First-principles data

Crystal & Symmetry & Theory & Formation energy [eV/atom] \\
\hline
Ag₂AuZn₆ & C2/m & r2SCAN & -0.02 \\
SrCo3Ga2 & P6/mmm & r2SCAN & -0.07 \\